Calculated properties

According to RPBE//rev-vdW-DF2, the reaction Ti(HN(CH3)2)(N(CH3)2)2Cp(NH)* → Ti(N(CH3)2)2Cp(NH)* + HN(CH3)2* on N/Ti-terminated TiN(100) (remark: the barrier may be far too high, as the path may not begin at the reactant's lowest pose) has a transition-state energy relative to the adsorbed reactant of 0.55 eV.
At the RPBE//rev-vdW-DF2 level, iodine abstraction from adsorbed Al(Me-amd)I by the aluminum/scandium-terminated (111) face of Al3Sc to leave Al(Me-amd) and I on the surface (Me-amd: N,N'-dimethylacetamidinate) (remark: the top lies below the separated reactants or products) shows a transition-state energy relative to the adsorbed reactant of -0.01 eV.
At the optB88-vdW//rev-vdW-DF2 level, the surface reaction SiCl2CH3(ad) → CH3(ad) + SiCl2(ad) on Si-terminated TiSi2(021) (C49 phase, axis order a < c < b) (remark: the same calculation in rev-vdW-DF2 missed its lab check) shows a transition-state energy relative to the adsorbed reactant of 1.36 eV.
At the rev-vdW-DF2 level, CH3CHCH* → CH3CCH* + H* on the Al-terminated Al3Ta(110) surface (remark: this method missed its lab check) shows a transition-state energy relative to the adsorbed reactant of 1.06 eV.
According to rev-vdW-DF2, SiH2Cl_ads → SiH2_ads + Cl_ads on silicon-terminated tetragonal WSi2(112) (remark: this method missed its lab check) has a transition-state energy relative to the adsorbed reactant of 0.52 eV.
According to r2SCAN+rVV10//rev-vdW-DF2, the reaction HCHO* → HCO* + H* on Si-terminated PtSi(011) (axes b < a < c) (remark: the same calculation in rev-vdW-DF2 missed its lab check) has a transition-state energy relative to the adsorbed reactant of 1.48 eV and an E_TS − E(gas-phase reactant) of -0.87 eV.
According to rev-vdW-DF2, W(C2H5)Cl4* dissociation to W(C2H4)Cl4* + H* at the (110) surface of tungsten (remark: this method missed its lab check) has a transition-state energy relative to the adsorbed reactant of 0.90 eV.
At the RPBE//rev-vdW-DF2 level, the splitting of surface-bound SiIN(C(CH3)(NCH3))(CH3) into surface-bound SiN(C(CH3)(NCH3))(CH3) and one iodine adatom on the CoSi(100) face terminated by both cobalt and silicon (remark: an adsorbate has partly split; close to its periodic image, so may depend on the cell's size; the top lies below the separated reactants or products) shows a transition-state energy relative to the adsorbed reactant of 0.05 eV.
At the RPBE//rev-vdW-DF2 level, the reaction Ni(PF3)* → Ni* + PF3* on Ni/Si-terminated NiSi(111) shows a transition-state energy relative to the adsorbed reactant of 1.04 eV.
At the r2SCAN+rVV10//rev-vdW-DF2 level, CH3CHCH2* dissociation to CH2CHCH2* + H* at the (0001) surface of cobalt (remark: the same calculation in rev-vdW-DF2 missed its lab check) shows a transition-state energy relative to the adsorbed reactant of 0.69 eV and an E_TS − E(gas-phase reactant) of -0.66 eV.
At the r2SCAN+rVV10//rev-vdW-DF2 level, the reaction MoO(C6H6)* → MoO* + C6H6* on Mo(110) (remark: the same calculation in rev-vdW-DF2 missed its lab check; the saddle has no imaginary mode on a rigid slab) shows a transition-state energy relative to the adsorbed reactant of 0.68 eV.
According to optB88-vdW//rev-vdW-DF2, the reaction O2* → 2 O* on Si-terminated Mo3Si(110) (remark: the same calculation in rev-vdW-DF2 missed its lab check; it probably has a faster way to split) has a transition-state energy relative to the adsorbed reactant of 0.01 eV and an E_TS − E(gas-phase reactant) of -2.58 eV.
According to optB88-vdW//rev-vdW-DF2, the decomposition of adsorbed Ta(NH3)Br2 to adsorbed Ta(NH2)Br2 and adsorbed H on the nitrogen-terminated (10-11) face of ε-TaN (remark: the same calculation in rev-vdW-DF2 missed its lab check) has a transition-state energy relative to the adsorbed reactant of 0.91 eV.
At the RPBE//rev-vdW-DF2 level, dissociation of adsorbed SiCl3OC(CH3)(CHC(CH3)(O)) into adsorbed SiCl2OC(CH3)(CHC(CH3)(O)) and an adsorbed Cl atom on the Si-terminated (111) surface of CoSi2 (remark: a lower, chelated state may have been missed; the reactant is unbound in this method, so this means little) shows a transition-state energy relative to the adsorbed reactant of 1.34 eV.
According to RPBE//rev-vdW-DF2, CH2* dissociation to CH* + H* at the (111) surface of copper has a transition-state energy relative to the adsorbed reactant of 1.01 eV.
At the optB88-vdW//rev-vdW-DF2 level, the surface reaction CH3N(a) → CH2N(a) + H(a) on the Si termination of hexagonal MoSi2(10-11) (remark: the same calculation in rev-vdW-DF2 missed its lab check) shows a transition-state energy relative to the adsorbed reactant of 0.91 eV.
According to r2SCAN+rVV10//rev-vdW-DF2, HCl(ads) → Cl(ads) + H(ads) on Ru(0001) with 7.9 Cl atoms per nm² preadsorbed (slab area 1.02 × 10⁻¹⁴ cm² per cell) (remark: the same calculation in rev-vdW-DF2 missed its lab check on clean surfaces' barriers) has a transition-state energy relative to the adsorbed reactant of 0.42 eV, a reverse reaction barrier with respect to separately adsorbed products of 0.69 eV and an E_TS − E(gas-phase reactant) of 0.25 eV.
According to optB88-vdW//rev-vdW-DF2, CCHCHCHC* dissociation into CHCHCHC* and C* on Rh(111) with 6.0 preadsorbed O atoms per nm² (slab area 1.01 × 10⁻¹⁴ cm² per cell) (remark: the same calculation in rev-vdW-DF2 missed its lab check on clean surfaces' barriers) has a transition-state energy relative to the adsorbed reactant of 1.87 eV, a reverse reaction barrier with respect to separately adsorbed products of 0.82 eV and a ΔΔE_TS (covered − clean, each vs. gas phase) of 1.01 eV.
At the rev-vdW-DF2 level, the reaction RuCl(CO)2* → RuCl(CO)* + CO* on Al-terminated RuAl(100) (remark: this method missed its lab check) shows a transition-state energy relative to the adsorbed reactant of 1.64 eV.
According to optB88-vdW//rev-vdW-DF2, the reaction cyclo[C(CH2CH3)(O)CHCHCHCH]* → (EtCp)* + O* on Ir(111) (remark: the same calculation in rev-vdW-DF2 missed its lab check) has a transition-state energy relative to the adsorbed reactant of 0.89 eV.
At the r2SCAN+rVV10//rev-vdW-DF2 level, the reaction AlFI2* → AlFI* + I* on Al/Ir-terminated IrAl(110) (remark: the same calculation in rev-vdW-DF2 missed its lab check) shows a transition-state energy relative to the adsorbed reactant of 0.01 eV and an E_TS − E(gas-phase reactant) of -3.52 eV.
According to rev-vdW-DF2, the CH3CNCH3* ⟶ CH3NCCH2* + H* dissociation on the mixed Ru/Si-terminated (110) facet of RuSi (CsCl type) (remark: this method missed its lab check) has a transition-state energy relative to the adsorbed reactant of 0.92 eV.
At the optB88-vdW//rev-vdW-DF2 level, *MoO(NH3)(OH) → *MoO(H2O)(NH2) on β-Mo2N(001) (Mo/N termination) (remark: the same calculation in rev-vdW-DF2 missed its lab check; only an estimate, as no saddle converged) shows a transition-state energy relative to the adsorbed reactant of 1.38 eV.
At the rev-vdW-DF2 level, the reaction AlH(N(CH3)2)2* → AlH(N(CH3)2)* + N(CH3)2* on Al-terminated γ-TiAl(110) (remark: this method missed its lab check) shows a transition-state energy relative to the adsorbed reactant of 1.01 eV and an E_TS − E(gas-phase reactant) of -1.85 eV.
According to RPBE//rev-vdW-DF2, Cl transfer from Al(CH3CH(CH2)CH3)2Cl* to the Al/Ni-terminated NiAl(110) surface to give Al(CH3CH(CH2)CH3)2* and Cl* (remark: the saddle has no imaginary mode on a rigid slab) has a transition-state energy relative to the adsorbed reactant of 0.39 eV and an E_TS − E(gas-phase reactant) of 0.48 eV.
According to optB88-vdW//rev-vdW-DF2, the fragmentation of adsorbed Al(CH3)2Cl2 into Al(CH3)Cl2 and CH3 adspecies on Al-terminated Al3Ti(110) (remark: the same calculation in rev-vdW-DF2 missed its lab check) has a transition-state energy relative to the adsorbed reactant of 1.04 eV.
According to RPBE//rev-vdW-DF2, the elementary step cyclo[CH(SiI2)CHCHCHCH]_ads → cyclo[CH(SiI)CHCHCHCH]_ads + I_ads at the Si-terminated TaSi2(10-12) surface (remark: the surface itself rearranges) has a transition-state energy relative to the adsorbed reactant of 0.24 eV.
According to r2SCAN+rVV10//rev-vdW-DF2, the elementary step CNH2* → NH2* + C* on RhAl(110) with mixed Al/Rh termination (remark: the same calculation in rev-vdW-DF2 missed its lab check) has a transition-state energy relative to the adsorbed reactant of 1.72 eV.
According to r2SCAN+rVV10//rev-vdW-DF2, the reaction MoO* → Mo* + O* on Si-terminated Mo5Si3(110) (remark: the same calculation in rev-vdW-DF2 missed its lab check; the saddle has no imaginary mode on a rigid slab) has a transition-state energy relative to the adsorbed reactant of 0.72 eV.
According to optB88-vdW//rev-vdW-DF2, CH2* + NH2* formation from CH2NH2* on the (210) plane of HfSi with a terminating Si layer (unit cell edges b < c < a) (remark: the same calculation in rev-vdW-DF2 missed its lab check) has a transition-state energy relative to the adsorbed reactant of 0.91 eV.
According to r2SCAN+rVV10//rev-vdW-DF2, CH3NHCCH2* dissociation to CH2CNHCH2* + H* at the (111) surface of nickel (remark: the same calculation in rev-vdW-DF2 missed its lab check) has a transition-state energy relative to the adsorbed reactant of 0.86 eV.
According to r2SCAN+rVV10//rev-vdW-DF2, the reaction NbH2Cp2* → NbHCp2* + H* on Si-terminated NbSi2(10-12) (remark: the same calculation in rev-vdW-DF2 missed its lab check) has a transition-state energy relative to the adsorbed reactant of 0.50 eV.